First-principles data

Within r2SCAN, a neutral Sn vacancy defect (VSn) (site 4 of 8) in trigonal Au3Cu4InSn8 (space group P3m1) (48-atom cell) is found to have a mean outward NN displacement Δr around the defect of 0.088 Å and a maximum displacement of a host atom from its unrelaxed position of 0.321 Å.
Within r2SCAN+D3(BJ), tetragonal Ag4Bi3SbO4S4 (space group I4mm) is found to have a CBM effective mass of 0.28 m₀.
trigonal GaPbIO6(11-20) surface (space group P312) (5.2 Å film) was studied in PBEsol, where its conduction band minimum below the vacuum level equals 4.69 eV.
Zr substituting for Sc in a sheet of ScOBr (1 in 8) was studied in HSE06, where its substitution energy equals 2.27 eV.
Within r2SCAN+SOC, a neutral Te vacancy defect (VTe) in monoclinic In4TeS3 (space group Pm) (32-atom cell) is found to have a calculated widest band gap in the vicinity of the Fermi level of 1.379 eV and a calculated highest occupied to lowest unoccupied eigenvalue gap of 1.379 eV.
A neutral Ba vacancy defect (VBa) (12-fold site) in monoclinic Ba3Sc2Sb4 (space group C2/m) (36-atom cell, from the pure elements) was studied in PBEsol, where its E_form equals 2.89 eV.
cubic Gd4RhIn (space group F-43m) was studied in MACE-MPA-0 (machine-learned potential), where its ΔE_f equals -0.52 eV/atom.
Within PBEsol, a neutral Ca vacancy defect (VCa) (site 2 of 2) in monoclinic SrCa4S5 (space group C2/m) (30-atom cell) (remark: doubtful: the moment doesn't fit the electron count, so bands are partly filled on this k-mesh) is found to have a net spin magnetisation per cell of 0.779 μ_B and a max. atomic spin moment m_s of 0.120 μ_B.
Ta7Se12 (space group C2/m) was studied in HISS, where its density of electronic states g(E) within roughly 0.4 eV on either side of the Fermi level equals 0.326 states/eV per atom.
A neutral Te-on-Se antisite (TeSe) in trigonal SrAg2SeTe (space group P3m1) (30-atom cell, from the pure elements) was studied in r2SCAN, where its E_form equals 0.41 eV.
F substituting for O (3-fold site) in SrMgS2O8 (space group R-3) (1 in 24) was studied in PBEsol (remark: doubtful: the cell isn't fully relaxed), where its calculated widest band gap in the vicinity of the Fermi level equals 3.449 eV and its calculated highest occupied to lowest unoccupied eigenvalue gap equals 0.853 eV.
The (010) surface of Sn2Te5 (space group C2/m) (6.4 Å film) was studied in HSE06, where its calculated VBM–CBM gap equals 0.27 eV.
hexagonal Ti3Co2Ga3(10-10) surface (space group P-62m) (5.7 Å film) was studied in HSE06, where its density of electronic states g(E) within roughly 0.2 eV on either side of the Fermi level equals 0.484 states/eV per atom.
A neutral Ru vacancy defect (VRu) (site 2 of 2) in tetragonal Ru4Pt3 (space group I4/mmm) (35-atom cell) was studied in r2SCAN, where its mean outward NN displacement Δr around the defect equals -0.034 Å and its maximum displacement of a host atom from its unrelaxed position equals 0.076 Å.
Within HSE06, orthorhombic SrAuIn(100) surface (space group Pnma) (7.7 Å film) is found to have a WF of 3.60 eV.
Sn substituting for As (SnAs) in monoclinic NaH4AsO5 (space group P21/m) (1 in 4) was studied in DD-RSH-CAM (remark: doubtful), where its calculated widest band gap in the vicinity of the Fermi level equals 7.320 eV.
Ru substituting for Fe (RuFe) in monoclinic Sc2FeC2 (space group C2/m) (1 in 6) was studied in PBEsol, where its density of electronic states g(E) within roughly 0.4 eV on either side of the Fermi level equals 0.602 states/eV per atom, its spin polarization near the Fermi level equals 6.80 %, its net spin magnetisation per cell equals 2.81 μ_B and its max. atomic spin moment m_s equals 0.636 μ_B.
Within HISS, tetragonal ScPd7As2 (space group I4/mmm) is found to have a calculated VBM–CBM gap of 0.00 eV.
Within PBEsol, Al substituting for Mg (AlMg) in cubic MgPd2Ga (space group Fm-3m) (1 in 8) is found to have a substitution energy of -0.27 eV.
Within r2SCAN, orthorhombic Ca2HfZr3Ir4 (space group C222) is found to have an average distance from Zr to its 4 nearest neighbors of 2.691 Å.
A neutral Pt vacancy defect (VPt) in tetragonal PtPd5Ag4 (space group P4/mmm) (40-atom cell, from the pure elements) was studied in MACE-MPA-0 (machine-learned potential), where its E_form equals 1.09 eV.
Cr substituting for Y (CrY) in AlB2-type yttrium diboride (1 in 8) was studied in r2SCAN+rVV10, where its substitution energy equals 1.63 eV.
The (100) surface of Mn2Fe5Al (space group I4/mmm) (9.7 Å film) was studied in HISS, where its density of electronic states g(E) within roughly 0.2 eV on either side of the Fermi level equals 0.156 states/eV per atom, its spin polarization near the Fermi level equals 60.85 % and its max. atomic spin moment m_s equals 3.864 μ_B.
trigonal Mg7Pd2Ag(11-20) surface (space group P3m1) (6.9 Å film) was studied in PBEsol (remark: doubtful: the cell's symmetry or starting geometry may have kept it from a lower structure), where its density of electronic states g(E) within roughly 0.2 eV on either side of the Fermi level equals 0.502 states/eV per atom.
Ti substituting for Zn in stannite Cu2ZnSiTe4 (space group I-42m) (1 in 5) was studied in vdW-DF2 (remark: doubtful: the moment doesn't fit the electron count, so bands are partly filled on this k-mesh), where its calculated widest band gap in the vicinity of the Fermi level equals 0.342 eV and its calculated highest occupied to lowest unoccupied eigenvalue gap equals 0.000 eV. Measurements on undoped Cu2ZnSiTe4 (stannite, I-42m) find a band gap of 1.47 eV (300 K, direct).
Within CAM-B3LYP, a neutral As-on-Ga antisite (AsGa) (site 4 of 4) in orthorhombic Ga8PAs7 (space group Cmm2) (32-atom cell) is found to have a calculated widest band gap in the vicinity of the Fermi level of 2.848 eV and a calculated highest occupied to lowest unoccupied eigenvalue gap of 2.848 eV.
orthorhombic AtBr2Cl (space group Cmc21) was studied in PET-MAD-S 1.6+D3(BJ) (machine-learned potential), where its shear modulus (VRH average) equals 6.45 GPa, its Young's modulus E in the Hill approximation equals 16.54 GPa, its maximum zone-centre vibrational frequency of the computational cell equals 265.8 cm^-1, its alloy formation enthalpy from the Cmc21 parent compounds AtCl3 and AtBr3 equals -8.074 meV atom⁻¹ and its Poisson's ratio (Voigt–Reuss–Hill average) equals 0.283.
Pb substituting for Ge (PbGe) in rhombohedral CaB2GeO6 (space group R-3) (1 in 4) was studied in LDA (remark: doubtful: it includes the strain energy of another functional's geometry), where its substitution energy equals 3.20 eV.
Within r2SCAN, Ag substituting for Zn (AgZn) (site 1 of 5) in hexagonal IrZn15 (space group P-6m2) (1 in 45) is found to have a substitution energy of -0.03 eV.
orthorhombic Cu2ZnSnS2Te2 (space group Fmm2) was studied in r2SCAN, where its cell parameter a equals 8.077 Å, its unit cell dimension b equals 8.234 Å, its c lattice constant equals 11.55 Å, its crystallographic density D_x equals 5.449 g/cm³, its mean distance to the closest neighbouring atom equals 2.418 Å and its average distance from S to its 4 nearest neighbors equals 2.388 Å.
Within HSE06, K2AgAuS2 (space group C2/m) is found to have a cell parameter a of 8.117 Å, a unit cell dimension b of 6.425 Å, a c lattice constant of 6.459 Å, a crystallographic density D_x of 4.410 g/cm³, a mean distance to the closest neighbouring atom of 2.648 Å and a conventional unit-cell parameter β of 91.45 °.
Cu substituting for Nb in fergusonite YNbO4 (space group C2/c) (1 in 4) was studied in vdW-DF-cx (remark: doubtful: it includes the strain energy of another functional's geometry), where its substitution energy equals 12.01 eV.